Calculated properties

formula; system; method; remark; result
reaction HCOOH* → HCO* + OH* on Ru(0001) precovered with 2.9 tmm per nm²; 1.02 nm² cell, tmm: trimethylenemethane; optB88-vdW//rev-vdW-DF2; the same calculation in rev-vdW-DF2 missed its lab check on clean surfaces' barriers; "forward barrier Ea,fwd, referenced to the adsorbed reactant 0.19 eV; transition-state destabilization relative to the clean surface, both energies referenced to the gas (positive = less stable) 0.31 eV"
an O vacancy near the interface of Al2O3 on In-terminated InP(001); 0.1 Å into the amorphous Al2O3 from interface 1, the upper cation-terminated (001) face of InP against Al2O3, at a site bonded to 1 Al + 2 In; HSE06; one site in one model; "net spin magnetic moment in charge state -2 0.00 μB; shortest distance between neighboring atoms across the vacancy, Al-In, charge state -2 2.68 Å"
hydroxylated α-cristobalite SiO2(101) (single silanols, 4.9 OH/nm²); band of the torsion of OH bonded to Si (one mode per cell) at the reacting site after the step O-H* + Hf(MeCp)2Me(OMe) → O-Hf(MeCp)Me(OMe)* + MeCpH, simulation cell of 1.6 nm²; r²SCAN+rVV10; "such values missed their lab check in r2SCAN+rVV10; the product may have lower forms"; "vibrational frequency in the harmonic approximation 809 cm⁻¹; vibrational wavenumber in the harmonic approximation with hydrogen exchanged for deuterium 583 cm⁻¹"
In-Ga-Zn oxide (amorphous, 2:1:3 metal atomic ratio); "In atom (bonded to 5 O; 2.76 Å from the defect) at interstitial H (charge +1; as a hydroxyl; nearest metals In at 2.7 Å, In at 2.8 Å, Zn at 2.8 Å, Zn at 2.8 Å and Ga at 3.1 Å)"; r²SCAN; "not checked against measurements; a learned potential made the glass; includes a lasting rearrangement of the glass; without the cell's charged background, about 0.2 eV higher per unit of positive charge; with the core hole its sign may differ"; "In 1s binding energy shift in the initial-state approximation, relative to the In mean in the pristine film -0.04 eV; change in the atom's initial-state In 1s binding energy on introducing the defect 0.07 eV"
interfacial diffusion of F at the Rh(111)/α-Al2O3(0001) coincidence interface with Al termination; commensurate 3:1 interface supercell, rotated 30°, Al2O3 strained -2.2%/-2.2%; RPBE; "the same calculation in r2SCAN missed its lab check; an idealized interface; some host atoms leave their sites in the lowest form; the cell's two interfaces act on each other across the thin layer"; "activation energy in the easiest direction minus the bulk value -0.29 eV; activation energy in the easiest direction minus the bulk value, plus the segregation energy -2.97 eV"
cleavage of NH2* into NH* and H* on Mo(321) with 14.4 NH per nm² preadsorbed; A = 1.11 nm²; RPBE//rev-vdW-DF2; "the barrier may be too high, as the path starts above the reactants' lowest state; the layer rearranges into a higher form than its reference, and a lower one may exist; the search may have missed a lower arrangement of the layer"; "forward barrier Ea,fwd, referenced to the adsorbed reactant 1.74 eV; reverse activation barrier from the separately adsorbed products 1.61 eV; transition-state destabilization relative to the clean surface, both energies referenced to the gas (positive = less stable) 1.08 eV"
amorphous Ga-Zn oxide (Ga:Zn = 1:5); Zn atom (bonded to 4 O at 1.93 to 2.03 Å) (the higher in coupling of 2 such), defect-free, quenched sample 3; r²SCAN; "such values missed their lab check; a learned potential made the glass"; "⁶⁷Zn NMR quadrupolar coupling parameter C_Q 21.1 MHz; electric field gradient asymmetry parameter 0.87"
Ir(111) (clean surface); Si atom (bonded to 2 C and 2 Cl) of intact adsorbed SiMe2Cl2, adsorption density 0.98 nm⁻²; r²SCAN+rVV10; at best metastable, as a reacted form is lower; "Si-C bond distance 1.84 Å; minimum bond distance r_min(Si–Cl) 2.05 Å; longest Si-Cl bond distance 2.12 Å; vertical position with respect to the top non-H surface atom prior to adsorption 3.9 Å"
iodine transfer from adsorbed SiF3I to the Si-terminated HfSi(210) surface (b < c < a setting) to form adsorbed SiF3; -; harmonic transition-state theory on rev-vdW-DF2; this method missed its lab check on barriers; "log10 of the forward rate constant in s⁻¹ at 200 °C 10.6; log10 of the forward rate constant in s⁻¹ at 300 °C 10.9; log10 of the forward rate constant in s⁻¹ at 400 °C 11.1; log10 of the reverse rate coefficient in s⁻¹ per surface site at 300 °C, for unit coverages of the reacting species -1.5; log10 of the reactive sticking coefficient at 300 °C -0.1"
In-Ga-Zn oxide (amorphous, 1:1:4 metal atomic ratio); "O atom (bonded to 1 In, 1 Ga and 1 Zn; 3.74 Å from the defect) at interstitial H (charge -1; as H on metal; nearest metals Zn at 1.7 Å, In at 2.0 Å, Zn at 2.8 Å, In at 3.3 Å and Zn at 3.4 Å)"; LAK on r²SCAN geometries; "such values missed their lab check; a learned potential made the glass; usually not the lowest form at this charge"; nuclear quadrupole coupling constant C_Q of ¹⁷O 4.33 MHz
Zn-S bond oxidation in an aqueous medium with Br2 as the oxidizing agent (ZnS represented by a Zn(OH)(H2O)2-SH cluster); 3 more waters included explicitly, 1 mol dm⁻³ etchant, oxidation proceeds stepwise; LC-ωPBE-D3(BJ)/SMD//B3LYP-D4; "this method missed its lab check; the vibrations don't confirm a saddle; includes the metal's uptake of water; the metal may hold too few waters"; Gibbs energy ΔG of transition state 3 (zinc–bromine bond formation) at 25 °C with respect to the reactants at infinite separation -130.1 kJ/mol
V_P near the interface of pseudomorphic In0.5Ga0.5As on InP(001); 2.3 Å into the InP from interface 1, site bonded to 4 In; HSE06; "one site in one model; this method missed its lab check"; "defect effective U parameter centered on charge state +2 -0.47 eV; defect effective U parameter centered on charge state +1 1.14 eV; defect effective U parameter centered on charge state 0 -0.16 eV"
clean (101) face of TiO2 in the anatase structure; "surface Ti atom (bonded to 5 O, and to F of the adsorbate; 0.8 Å below the adsorbate-free surface's top heavy atom) beside intact adsorbed hexafluoroacetylacetone (enol), adsorption density 0.86 nm⁻²"; r²SCAN ΔSCF on r²SCAN+rVV10 geometries; "its lab check passed, but had no case like this; at best metastable, as a reacted form is lower; less sure, as electrons probably drifted into a level that the hole pulls down; less sure for a transition metal in a compound"; "Ti 2p3/2 binding energy shift relative to the substrate peak -0.21 eV; final-state contribution to the Ti 2p3/2 core-level shift relative to the substrate peak 0.20 eV"
Ir(CO)3⁻ formation by electron attachment to gas-phase IrF(CO)3 with loss of a neutral fluorine atom; -; CCSD(T)//ωB97X-D3(BJ); not checked against measurements; thermochemical threshold Eth(0 K) 2.12 eV
gas-phase abstraction Ti(N(CH3)2)2Cl2 + Cl → Ti(CH3NCH2)(N(CH3)2)Cl2 + HCl; -; PW6B95-D3(BJ)//ωB97X-D3(BJ); the same calculation in ωB97M-V missed its lab check on transition metals' reaction enthalpies; ΔH_rxn at 298 K -112.1 kJ/mol
bare InP(110); Cl atom (bonded to In of the surface) of the adsorbed product of the step TiCl4 → TiCl3* + Cl*, coverage 0.68 per nm²; PBEsol ΔSCF on r²SCAN+rVV10 geometries; "not checked against measurements; the product may have lower forms"; ΔBE(Cl 2p3/2) vs. Cl bonded to Ti in TiCl4(g) -3.45 eV